DFT results

| formula | space group | theory | remark | result |
|---|---|---|---|---|
| La$_{2}$Pd$_{2}$Cd | #127 | r²SCAN | - | net magnetic moment μ 0.0 μ_B/atom |
| PbIF | P4/nmm | r²SCAN, averaged at 300 K | - | mean hole effective mass m$_{h}$* 0.84 mₑ |
| SnSe grown in a hydrogen ambient (10^−2 bar, 300 °C, anion share 1) with Na at a doping level of 10^18.5 cm⁻³ and given a post-growth anneal at 250 °C | - | r²SCAN | an upper limit | log₁₀ of the concentration of compensating charges in cm⁻³ 12 |
| Zr$_{3}$AuO | #123 | r²SCAN | - | mass density 9.33 g cm⁻³; cohesive energy per atom 6.07 eV atom⁻¹; electronic density of states at the Fermi level N(E$_{F}$) 0.615 per eV per atom |